DFT results

Compound	Symmetry	Case	Method	Remark	Result
LiNbO3-type ZnGeO3	R3c	point defect In_Zn, 1/8 substitution	AM05	doubtful: it includes the strain energy of another functional's geometry	substitution energy 1.01 eV
MgSnIn4Se8	R3m	neutral Mg-on-In antisite (4-fold site), 28-atom cell	r2SCAN	-	mean outward shift of the defect site's first shell of neighbours -0.007 Å; largest shift of a host atom 0.112 Å
In2GaP2As	Pm	neutral P vacancy (site 2 of 4), 24-atom cell	HSE06	-	computed widest gap near the Fermi level 0.500 eV; computed gap between filled and empty levels 0.000 eV
Ni8SnAs2(100) surface	P-1	12.3 Å slab	MS-PBEl	-	work function 4.64 eV
ordered In0.5Ga0.25Al0.25P0.5As0.5	C2	-	HSE06	-	shear modulus (Hill average) 40.54 GPa; Young's modulus (Hill average) 102.3 GPa; energy of mixing from Ga3AlP2As2 and In3AlP2As2 in the Fmm2 structure 2.993 meV/atom; Poisson's ratio (Hill average) 0.262; Vickers hardness (empirical estimate) 6.121 GPa; longitudinal speed of sound in a polycrystal 5.204 km/s
Zr3TiCo4Ge4	Cm	-	HSE06	-	computed band gap 0.00 eV
AgCu2SnSe4	I-42m	point defect V_Se^{×}, 32-atom simulation cell	r2SCAN	-	density of states within about 0.4 eV of the Fermi level 0.513 states/eV per atom
NbAu2Zn3	P4/mmm	-	PBEsol	-	volume 15.4 Å³ per atom